Computed values

Calculations on Cu2ZnSiS2Se2 in Fmm2 (at 4 GPa) with DFT-r2SCAN yield a reciprocal of the direction-averaged inverse hole effective mass of 0.471 m0.
Calculations on Sc₂SiO₅ in Pnma, No. 62 with HLE17 (remark: doubtful) yield a reciprocal of the direction-averaged inverse hole effective mass of 5.149 m0.
Calculations on Mo₃WS₆Se₂ in Imm2, No. 44 (at 0.5 GPa) with rev-vdW-DF2 yield a reciprocal of the direction-averaged inverse hole effective mass of 0.789 m0.
With DFT-PBEsol, we obtain for a nanosheet of HfO₂ a reciprocal of the direction-averaged inverse hole effective mass of 1.611 m0 and an in-plane ⟨Y2D⟩ of 165.2 N/m.
Calculations on C₄H₅N₃O₅ in P1̄, No. 2 (-2.4% biaxial strain in the (001) plane) with r2SCAN+D4 (remark: doubtful) yield a reciprocal of the direction-averaged inverse hole effective mass of 3.964 m0.
Calculations on KClF₆ in R3̄m, No. 166 (+0.8% biaxial strain in the (11-20) plane) with SCAN (remark: doubtful) yield a reciprocal of the direction-averaged inverse hole effective mass of 4.798 m0.
Calculations on HfSiO4 in I41/amd (-1% uniaxial strain along [001]) with AM05 yield a reciprocal of the direction-averaged inverse hole effective mass of 2.194 m0, an energy relative to the unstrained structure of 1.426 meV/atom and a uniaxial normal stress (compression negative) of -4.110 GPa.
Calculations on Zn₅MgS₃Te₃ in P3m1, No. 156 (+1.5% uniaxial strain along [11-20]) with DFT-PBEsol yield a reciprocal of the direction-averaged inverse hole effective mass of 0.242 m0, an energy relative to the unstrained structure of 1.041 meV/atom and a uniaxial normal stress (compression negative) of 0.996 GPa.
Calculations on CO₂ in P6₂22, No. 180 with DFT-r2SCAN (remark: doubtful) yield a reciprocal of the direction-averaged inverse hole effective mass of 1.736 m0.
Calculations on H8NC3Cl in P21/c (+2.4% uniaxial strain along [010], other dimensions held) with vdW-DF3-opt2 yield a reciprocal of the direction-averaged inverse hole effective mass of 3.476 m0.
With PBEsol+D3(BJ), we obtain for Al₃SbO₇ in R3m, No. 160 (on the lattice of Al3PO7) a reciprocal of the direction-averaged inverse hole effective mass of 1.891 m0.
With DFT-r2SCAN, we obtain for rhombohedral NbKO₃ (+0.75% shear strain between [11-20] and [1-100]) (remark: doubtful) a reciprocal of the direction-averaged inverse hole effective mass of 1.611 m0.
Calculations on ordered Hf₀.₇₅Zr₀.₂₅O₂ in Cm, No. 8 with DFT-r2SCAN yield a reciprocal of the direction-averaged inverse hole effective mass of 1.085 m0 and an energy relative to the ordered Pm structure of -0.104 meV/atom.
Calculations on Ti₂SnPb₃O₉ in Pm, No. 6 with DFT-r2SCAN (remark: doubtful) yield a reciprocal of the direction-averaged inverse hole effective mass of 0.618 m0.
Calculations on AlKTe₂ in P4₂/m, No. 84 (+3% biaxial strain in the (001) plane, other dimensions held) with DFT-r2SCAN yield a reciprocal of the direction-averaged inverse hole effective mass of 1.016 m0, an energy relative to the unstrained structure of 3.121 meV/atom and a mean in-plane stress (negative in compression) of 0.330 GPa.
Calculations on Hf₂N₂O in C2/m, No. 12 with DFT-PBEsol yield a reciprocal of the direction-averaged inverse hole effective mass of 0.874 m0.